DFT results

| Crystal | Space group | Case | Theory | Remark | Result | measured |
|---|---|---|---|---|---|---|
| InAlPAs | Pmm2 | +0.75% biaxial strain in the (001) plane | PBEsol | - | strain energy E_s 0.787 meV atom⁻¹; mean in-plane stress σ_∥ (positive = tensile) 0.711 GPa | - |
| Ni6B2Pb5 | P-62m | - | PBE | - | max. atomic spin moment m_s 0.000 μ_B | - |
| wurtzite cadmium telluride | - | relaxed from Cmc2_1 | PBE | - | C33 61.82 GPa; C44 11.01 GPa; total energy per atom referenced to the wurtzite (B4) structure 0.00 meV atom⁻¹; Poisson's ratio (Hill) 0.335; longitudinal acoustic velocity (polycrystalline average) 3.085 km s⁻¹; S-wave velocity of the polycrystalline material 1.538 km s⁻¹ | CdTe (zincblende, F-43m): Poisson's ratio = 0.41, longitudinal speed of sound = 3.4 km/s (300 K), transverse speed of sound = 1.7 km/s (300 K) |
| Na3BiSe3 | P213 | - | PBE | - | volume per atom 26.3 Å³/atom | - |
| Ba2HfPbO6 | P4/mmm | +3% biaxial strain in the (001) plane | HSE06@PBE | - | theoretical min. direct gap 1.688 eV | - |
| tetragonal ordered Fe2As0.5P0.5 | P4mm, tetragonal | - | SCAN | - | net magnetic moment μ 0.00 Bohr magnetons per atom | - |
| Y2HfSiO7 | Cm | - | LDA | - | theoretical electronic band gap 4.60 eV | - |
| tetragonal ordered PbZr0.5Ti0.5O3 | P4mm, tetragonal | - | PBEsol | - | theoretical min. direct gap 2.751 eV | - |
| hexagonal ordered InSe0.5S0.5 | P-6m2, hexagonal | - | LDA | - | bulk elastic modulus 32 GPa | - |
| rhombohedral Zn5Hg2STe6 | R3m, rhombohedral | - | Stillinger-Weber (force field) | - | minimum optical phonon frequency ω_min at the Γ point (imaginary modes negative) 21.55 cm⁻¹ | - |
| tetragonal Sn2LaKS6 | P4/mmm, tetragonal | - | revPBE | - | DOS within ~0.2 eV of E_F 0.166 states/eV per atom | - |
| hexagonal PtSrAs | P63/mmc, hexagonal | -3.6% strain along [1-100], no Poisson relaxation | PBE | without LO-TO splitting | highest-frequency Γ mode without LO–TO splitting 235 cm⁻¹ | - |